{"compound": "GeSeTe", "space_group": "C2/m, No. 12", "system": "isolated sheet, thickness of 2 layers", "method": "LDA", "calculated energy gap [eV]": 0.00}
{"compound": "LaAgZn₂ intermetallic", "space_group": "Fm-3m, No. 225", "system": "(110) facet, thickness t = 9.7 Å", "method": "PBEsol", "calculated energy gap [eV]": 0.00}
{"compound": "Nb₄Mo intermetallic", "space_group": "I4/m, No. 87", "method": "r2SCAN", "calculated energy gap [eV]": 0.00}
{"compound": "AgCu₅ intermetallic", "space_group": "Cmmm, No. 65", "system": "(010) facet, thickness t = 21.9 Å", "method": "HSE06", "calculated energy gap [eV]": 0.00}
{"compound": "La₆Co₂Pd intermetallic", "system": "thin film exposing the (11-20) face, thickness ≈ 14 Å, indexed as {10-10} in the underlying hexagonal cell", "method": "HSEsol", "calculated energy gap [eV]": 0.00}
{"compound": "Ag2HgGeS3Se", "space_group": "Cm", "system": "(010) surface, 4.0 Å film", "method": "r2SCAN", "calculated energy gap [eV]": 2.12}
{"compound": "Ti2CSb", "space_group": "R-3m", "method": "HISS", "calculated energy gap [eV]": 0.00}
{"compound": "CuTa₂O₆ (copper(II) tantalate)", "space_group": "P-1, No. 2", "system": "(001) facet, thickness t = 11.9 Å", "method": "PBEsol", "remark": "not the ground state", "calculated energy gap [eV]": 0.59, "observed": "bulk CuTa2O6 (phase not stated): band gap = 2.4 eV (approximate)"}
{"compound": "KAsF₆ (potassium hexafluoroarsenate)", "space_group": "C2/m, No. 12", "system": "(010) facet, thickness t = 11.5 Å", "method": "HISS", "calculated energy gap [eV]": 9.68}
{"compound": "rubidium copper telluride (RbCuTe₃)", "space_group": "C2/c, No. 15", "system": "(001) facet, thickness t = 3.8 Å", "method": "PBEsol", "calculated energy gap [eV]": 0.56}
{"compound": "BeP₂ (beryllium diphosphide)", "space_group": "C2/c, No. 15", "system": "(001) facet, thickness t = 7.5 Å", "method": "HSE06", "calculated energy gap [eV]": 1.24}
{"compound": "yttrium palladium antimonide (YPd₂Sb)", "system": "thin film exposing the (11-20) face, thickness ≈ 11 Å, indices referred to the ordered cell, Au substituted for the outermost Pd", "method": "HSE06", "calculated energy gap [eV]": 0.00}
{"compound": "Ga₄InP₄Sb", "space_group": "Imm2, No. 44", "method": "r2SCAN", "calculated energy gap [eV]": 0.47}
{"compound": "TiPt₃ intermetallic", "space_group": "I4/mmm, No. 139", "system": "(100) facet, thickness t = 7.8 Å", "method": "HSE06", "calculated energy gap [eV]": 0.00}
{"compound": "InGa5Al4P6Sb4", "space_group": "Cm", "method": "PBEsol", "calculated energy gap [eV]": 0.00}
{"compound": "LiTaCoAl intermetallic", "space_group": "F-43m, No. 216", "method": "evGW0@PBEsol", "calculated energy gap [eV]": 0.88}
{"compound": "ReOF₂", "space_group": "C2/m, No. 12", "method": "HISS", "calculated energy gap [eV]": 0.00}
{"compound": "CoPd intermetallic", "system": "thin film exposing the (0001) face, ~8 Å thick ({111} of the parent cubic lattice)", "method": "LDA", "calculated energy gap [eV]": 0.00}
{"compound": "GaIn₃PAs₃", "space_group": "P3m1, No. 156", "method": "HSE06", "calculated energy gap [eV]": 0.52}
{"compound": "Ag₂BaSiSe₂Te₂", "space_group": "Fmm2, No. 42", "system": "(110) facet, thickness t = 14.5 Å", "method": "SCAN", "calculated energy gap [eV]": 1.39}
{"compound": "magnesium cadmium mercury telluride (Mg₃Cd₂HgTe₆)", "space_group": "Cm, No. 8", "method": "HSE06", "calculated energy gap [eV]": 1.79}
{"compound": "scandium titanium arsenide (Sc₅TiAs₆)", "space_group": "C2/m, No. 12", "method": "HSE06", "calculated energy gap [eV]": 0.00}
{"compound": "BaSrPt₂In₄ intermetallic", "space_group": "P-1, No. 2", "method": "r2SCAN", "calculated energy gap [eV]": 0.00}
{"compound": "NiAuIn₂ intermetallic", "space_group": "P-3m1, No. 164", "system": "(11-20) facet, thickness t = 4.2 Å", "method": "HSE06", "calculated energy gap [eV]": 0.00}